Calculations on cubic NiMnSb(110) on monoclinic Ni3Sn4(001) with r2SCAN+rVV10 yield a W_sep of 1.92 J m⁻², a shortest nearest-neighbour distance across the interface of 2.45 Å and a contact potential difference of 0.11 eV.

With r2SCAN+rVV10, we obtain for Ni(111)/Al2O3(100) (β-gallia type) (remark: this method failed a lab check: a work of adhesion's change between two substrates) a W_sep of 0.82 J m⁻², a work of adhesion Wad (at most 2γ_metal) of 0.82 J m⁻² and an equilibrium contact angle of 132 deg. Experimentally, Ni on Al2O3 has a work of adhesion of 0.518 J/m² (polycrystal, sintered at 1400 C in Ar).